Calculated properties

α-quartz O$_2$Si [P3$_2$21], Fe$_{\mathrm{Si}}$, charge -1, spin 5/2, about C2 symmetry, nucleus: O with 1 Si at 1.58 Å and 1 Fe at 1.84 Å, 1.84 Å from the atom with the most spin, mean of 2 alike; HSE06; principal component of A(¹⁷O) with the smallest absolute value -12.8 MHz; ¹⁷O A-tensor eigenvalue of intermediate magnitude -14.7 MHz; ¹⁷O HFC principal value A$_{ii}$ (greatest in magnitude) -19.4 MHz; core correction A$_{1c}$ to the ¹⁷O Fermi-contact hyperfine coupling 4.12 MHz
hafnon (HfO$_4$Si), V$_{\mathrm{Si}}$, charge 0, spin 1, about C1 symmetry, nucleus: O with 1 Si at 1.63 Å and 2 Hf at 2.15 to 2.23 Å, 3.28 Å from the atom with the most spin; HSE06 (remark: a lower, rearranged state exists; the state is in doubt); principal component of A(¹⁷O) with the smallest absolute value -0.25 MHz; ¹⁷O A-tensor eigenvalue of intermediate magnitude -0.27 MHz; ¹⁷O HFC principal value A$_{ii}$ (greatest in magnitude) -4.25 MHz; core correction A$_{1c}$ to the ¹⁷O Fermi-contact hyperfine coupling 0.87 MHz
sinoite (N$_2$OSi$_2$), Fe$_{\mathrm{Si}}$, charge -2, spin 2, about C1 symmetry, nucleus: O with 1 Si at 1.56 Å and 1 Fe at 1.88 Å, 1.88 Å from the atom with the most spin; HSE06; principal component of A(¹⁷O) with the smallest absolute value -8.14 MHz; ¹⁷O A-tensor eigenvalue of intermediate magnitude -8.81 MHz; ¹⁷O HFC principal value A$_{ii}$ (greatest in magnitude) -11.8 MHz; core correction A$_{1c}$ to the ¹⁷O Fermi-contact hyperfine coupling 2.22 MHz
monoclinic HfO2 [P21/c], interstitial N, charge 0, spin 1/2, about C1 symmetry, nucleus: O with 1 N at 1.39 Å and 3 Hf at 2.17 to 2.30 Å, 1.39 Å from the atom with the most spin; HSE06; principal component of A(¹⁷O) with the smallest absolute value 12.9 MHz; ¹⁷O A-tensor eigenvalue of intermediate magnitude 16.9 MHz; ¹⁷O HFC principal value A$_{ii}$ (greatest in magnitude) -91.1 MHz; core correction A$_{1c}$ to the ¹⁷O Fermi-contact hyperfine coupling 28.1 MHz
MgO [Fm-3m], vacancy of Mg next to a vacancy of O, charge -1, spin 1/2, about C4v symmetry, nucleus: O with 6 Mg at 2.09 to 2.11 Å, 4.67 Å from the atom with the most spin, mean of 4 alike; HSE06; principal component of A(¹⁷O) with the smallest absolute value -1.34 MHz; ¹⁷O A-tensor eigenvalue of intermediate magnitude -1.36 MHz; ¹⁷O HFC principal value A$_{ii}$ (greatest in magnitude) -1.82 MHz; core correction A$_{1c}$ to the ¹⁷O Fermi-contact hyperfine coupling 0.06 MHz
InGaZnO4 [P2/m], S on O's site, Ga and Zn ordered in rows, charge +3, spin 1/2, on the O site with 3 In and 1 Zn at a mean 2.12 Å, about C1 symmetry, nucleus: O with 1 S at 1.63 Å, 1 Ga at 1.98 Å and 1 Zn at 2.19 Å, 1.63 Å from the atom with the most spin; HSE06 (remark: this charge is never the stable one); principal component of A(¹⁷O) with the smallest absolute value 4.04 MHz; ¹⁷O A-tensor eigenvalue of intermediate magnitude 6.26 MHz; ¹⁷O HFC principal value A$_{ii}$ (greatest in magnitude) -36.6 MHz; core correction A$_{1c}$ to the ¹⁷O Fermi-contact hyperfine coupling 10.3 MHz
bixbyite In$_2$O$_3$ [Ia$\bar{3}$], Cu$_{\mathrm{In}}$, charge +1, spin 3/2, on the In site with 6 O at a mean 2.18 Å, about C1 symmetry, nucleus: O with 1 Cu at 2.05 Å and 3 In at 2.17 to 2.22 Å, 2.05 Å from the atom with the most spin; HSE06 (remark: the ground state is unsure); principal component of A(¹⁷O) with the smallest absolute value -6.24 MHz; ¹⁷O A-tensor eigenvalue of intermediate magnitude -6.32 MHz; ¹⁷O HFC principal value A$_{ii}$ (greatest in magnitude) -34.9 MHz; core correction A$_{1c}$ to the ¹⁷O Fermi-contact hyperfine coupling 7.87 MHz
cubic O$_3$Y$_2$, N$_{\mathrm{O}}$, charge +2, spin 1/2, about C1 symmetry, nucleus: O with 4 Y at 2.19 to 2.35 Å, 4.61 Å from the atom with the most spin; HSE06; principal component of A(¹⁷O) with the smallest absolute value -1.06 MHz; ¹⁷O A-tensor eigenvalue of intermediate magnitude -1.10 MHz; ¹⁷O HFC principal value A$_{ii}$ (greatest in magnitude) -4.58 MHz; core correction A$_{1c}$ to the ¹⁷O Fermi-contact hyperfine coupling 0.93 MHz
zincite (OZn), Ag$_{\mathrm{Zn}}$, charge 0, spin 1/2, about C3v symmetry, nucleus: O with 3 Zn at 1.93 to 1.95 Å and 1 Ag at 2.21 Å, 2.21 Å from the atom with the most spin, mean of 3 alike; HSE06; principal component of A(¹⁷O) with the smallest absolute value 1.49 MHz; ¹⁷O A-tensor eigenvalue of intermediate magnitude 1.69 MHz; ¹⁷O HFC principal value A$_{ii}$ (greatest in magnitude) -29.5 MHz; core correction A$_{1c}$ to the ¹⁷O Fermi-contact hyperfine coupling 8.68 MHz
diamond cubic Si [Fd$\bar{3}$m], O$_{\mathrm{i}}$-N$_{\mathrm{Si}}$, charge 0, spin 1/2, about C1 symmetry, nucleus: O with 2 Si at 1.62 to 1.64 Å, part of the defect, 3.65 Å from the atom with the most spin; HSE06; principal component of A(¹⁷O) with the smallest absolute value -1.22 MHz; ¹⁷O A-tensor eigenvalue of intermediate magnitude -1.39 MHz; ¹⁷O HFC principal value A$_{ii}$ (greatest in magnitude) -3.51 MHz; core correction A$_{1c}$ to the ¹⁷O Fermi-contact hyperfine coupling 0.46 MHz
corundum (Al$_2$O$_3$), V$_{\mathrm{Al}}$, charge +2, spin 3/2, about C1 symmetry, nucleus: O with 4 Al at 1.88 to 2.04 Å, 5.12 Å from the atom with the most spin; HSE06 (remark: a lower, rearranged state exists; the state is in doubt); principal component of A(¹⁷O) with the smallest absolute value 0.86 MHz; ¹⁷O A-tensor eigenvalue of intermediate magnitude 0.91 MHz; ¹⁷O HFC principal value A$_{ii}$ (greatest in magnitude) -30.4 MHz; core correction A$_{1c}$ to the ¹⁷O Fermi-contact hyperfine coupling 8.68 MHz
tetragonal O$_3$SrTi, Al$_{\mathrm{Ti}}$, charge +1, spin 1, about C1 symmetry, nucleus: O with 1 Al at 1.94 Å, 1 Ti at 2.15 Å and 3 Sr at 2.75 to 2.82 Å, with the most spin, mean of 2 alike; HSE06 (remark: some of the distortion may be the host's own); principal component of A(¹⁷O) with the smallest absolute value 34.8 MHz; ¹⁷O A-tensor eigenvalue of intermediate magnitude 35.2 MHz; ¹⁷O HFC principal value A$_{ii}$ (greatest in magnitude) -129 MHz; core correction A$_{1c}$ to the ¹⁷O Fermi-contact hyperfine coupling 46.5 MHz